{"formula": "ScCdSbTe", "sg": "P4/mmm", "xc": "r²SCAN+rVV10", "magnetization M [μB/atom]": 0.00}
{"formula": "Mn4FeGeB2", "sg": "I4/mcm", "xc": "r2SCAN meta-GGA", "magnetization M [μB/atom]": 1.51}
{"formula": "Ta8Nb8PbSe7", "sg": "P4mm", "xc": "r²SCAN+rVV10", "magnetization M [μB/atom]": 0.00}
{"formula": "Ga2N", "sg": "Cm", "xc": "r2SCAN meta-GGA", "magnetization M [μB/atom]": 0.00}
{"formula": "Rh2InAl", "sg": "P4/mmm", "xc": "r²SCAN+rVV10", "magnetization M [μB/atom]": 0.00}
{"formula": "RbNb3O7(O2)", "sg": "C2/m", "xc": "HSE06 hybrid DFT", "magnetization M [μB/atom]": 0.00}
{"formula": "pyrochlore bismuth pyrotitanate", "xc": "r²SCAN+U", "magnetization M [μB/atom]": 0.00}
{"formula": "PdTl2", "sg": "I4/mmm", "xc": "r2SCAN meta-GGA", "magnetization M [μB/atom]": 0.00}
{"formula": "BaNi3Co2O10", "sg": "Cmcm", "xc": "r²SCAN+U+rVV10", "magnetization M [μB/atom]": 0.00}
{"formula": "ScMo26", "sg": "Im-3m", "xc": "r2SCAN meta-GGA", "magnetization M [μB/atom]": 0.00}
{"formula": "Ru2VGe", "sg": "Fm-3m", "xc": "r²SCAN+rVV10", "magnetization M [μB/atom]": 0.25}
{"formula": "Y4PI5", "sg": "C2/m", "xc": "r²SCAN+rVV10", "magnetization M [μB/atom]": 0.00}
{"formula": "Ba24In15SbP32", "sg": "P1", "xc": "HSEsol", "magnetization M [μB/atom]": 0.00}
{"formula": "La15Cu16AuO48", "sg": "Cm", "xc": "r²SCAN+U", "magnetization M [μB/atom]": 0.00}
{"formula": "KEuSi", "sg": "Cmcm", "xc": "r²SCAN+rVV10", "magnetization M [μB/atom]": 2.49}
{"formula": "digallium trisulfide (Ga2S3)", "sg": "C222_1", "xc": "r2SCAN meta-GGA", "magnetization M [μB/atom]": 0.00}
{"formula": "AgAuSc2O4", "sg": "Pmmn", "xc": "r2SCAN meta-GGA", "magnetization M [μB/atom]": 0.00}
{"formula": "Ca3Sn2O7", "sg": "Pnma", "xc": "r2SCAN meta-GGA", "magnetization M [μB/atom]": 0.00}
{"formula": "Rb2HfTe3", "sg": "P2_1/c", "xc": "r²SCAN+rVV10", "magnetization M [μB/atom]": 0.00}
{"formula": "TiTc2Al", "sg": "Fm-3m", "xc": "r2SCAN meta-GGA", "magnetization M [μB/atom]": 0.00}
{"formula": "Sr5Cr2N6", "sg": "C2/c", "xc": "r2SCAN meta-GGA", "magnetization M [μB/atom]": 0.00}
{"formula": "Pb8Mo7O28(AsO4)", "sg": "P-4", "xc": "r2SCAN meta-GGA", "magnetization M [μB/atom]": 0.00}
{"formula": "β-Cu3Fe4V6O24", "xc": "r²SCAN+U", "magnetization M [μB/atom]": 0.00}
{"formula": "MnPd2", "sg": "Pnma", "xc": "r2SCAN meta-GGA", "magnetization M [μB/atom]": 0.00}